First-principles data

r²SCAN predicts that the (100) surface plane of intermetallic V3Mn4Al (space group Pmmm) has a surface energy of 2.04 J m⁻².
r²SCAN gives the (001) surface of Zr4PdGa (space group I422) a surface energy of 1.78 J m⁻².
r²SCAN gives the (01-15) surface plane of intermetallic Ir3Al4 (space group R-3m) a surface energy of 1.85 J m⁻².
r²SCAN gives the (001) surface plane of strontium iridium germanide SrIr4Ge6 (space group I-42m) a surface energy of 1.32 J m⁻².
r²SCAN+rVV10 gives the (0001) surface of La2MgAl3 (space group R-3m) a surface energy of 1.34 J m⁻².
r²SCAN predicts that the (100) surface plane of hafnium antimonide HfSb (space group P213) has a surface energy of 1.10 J m⁻².
r²SCAN predicts that the (011) surface plane of hafnium titanium tin oxide HfTi12Sn3O32 (space group C2) has a surface energy of 1.19 J m⁻².
r²SCAN predicts that the (20-25) surface plane of mu-W6Fe7 has a surface energy of 3.07 J m⁻².
r²SCAN+rVV10 predicts that the (11-1) surface plane of scandium telluride Sc5Te8 (space group C2/m) has a surface energy of 0.48 J m⁻².
r²SCAN gives the (001) surface plane of Ba3In2O5ClF (space group I4mm) a surface energy of 0.25 J m⁻².
r²SCAN+rVV10 gives the (111) surface plane of intermetallic Hf2CoIn (space group Fm-3m) a surface energy of 1.91 J m⁻².
r²SCAN+rVV10 gives the (110) surface plane of ordered In0.875Al0.125P (space group F-43m) a surface energy of 0.87 J m⁻².